Mg3N6Te2 (C2/m) by r2SCAN+rVV10 -> K_0 139 GPa
scheelite-type HfGeO4, ion: H, by: interstitial, directions: 3 by HSE06 (on a learned potential's structures, which DFT didn't relax again where its forces were small, with any size correction from that potential's own relaxations, and in HSE06's lattice) -> HSE06-calculated migration energy E_m for 3D diffusion of H_i 0.56 eV